DFT results

When AlEt3 adsorbed on bare cubic TaN(100), distorted (intact molecule, surface coverage 0.65 nm^-2) is calculated with vdW-DF2 (remark: the thin slab distorts; the surface is metastable, as it has a lower form), the shortest bond from adsorbate Al to surface N is 1.95 Å.